Simulation summary

* PbTe2 [Pa-3]: r²SCAN (remark: without LO-TO splitting) highest zone-center phonon 182 cm⁻¹
* CaSc2ZrO6 [R3]: GGA-PBEsol (remark: without LO-TO splitting) highest zone-center phonon 651 cm⁻¹
* GeS2 [P3121], +1.5% biaxial strain parallel to (0001), zero out-of-plane strain: r²SCAN (remark: without LO-TO splitting) highest zone-center phonon 404 cm⁻¹
* SnHf3 [Pm-3n], using the Nb3Sn cell parameters: GGA-PBEsol (remark: without LO-TO splitting) highest zone-center phonon 227 cm⁻¹
* Pb3SrS4 [R-3m], +1% strain along [1-100], no Poisson relaxation: GGA-PBEsol (remark: without LO-TO splitting) highest zone-center phonon 242 cm⁻¹
* Pb5Se4Te [R-3m], +2% biaxial strain parallel to (0001), zero out-of-plane strain: SevenNet-0 (machine-learned potential) (remark: without LO-TO splitting) highest zone-center phonon 130 cm⁻¹
* Sc2ZnSeS3 [Cm], using the ZnGa2SeS3 cell parameters: r²SCAN (remark: without LO-TO splitting) highest zone-center phonon 408 cm⁻¹
* Cd4Zn3S5Te2 [R3m], -0.5% biaxial strain in the (0001) plane: GGA-PBEsol (remark: without LO-TO splitting) highest zone-center phonon 320 cm⁻¹
* LiRh2Ti [P4/mmm]: HSE (remark: without LO-TO splitting) highest zone-center phonon 487 cm⁻¹
* Al3Pd2La [P6/mmm]: GGA-PBEsol (remark: without LO-TO splitting) highest zone-center phonon 407 cm⁻¹
* InAlGa2P4 [Amm2]: GGA-PBEsol (remark: without LO-TO splitting) highest zone-center phonon 413 cm⁻¹
* Rh3AsP [I212121]: GGA-PBEsol (remark: without LO-TO splitting) highest zone-center phonon 419 cm⁻¹
* AlYN2 [P3m1]: PET-OMat-S (machine-learned potential) (remark: without LO-TO splitting) highest zone-center phonon 690 cm⁻¹
* In2Ba2O5 [P21/c]: GGA-PBEsol (remark: without LO-TO splitting) highest zone-center phonon 815 cm⁻¹
* InZrSc [I4mm]: GGA-PBEsol (remark: without LO-TO splitting) highest zone-center phonon 225 cm⁻¹
* Al5P3AsSb [R3m]: GGA-PBEsol (remark: without LO-TO splitting) highest zone-center phonon 436 cm⁻¹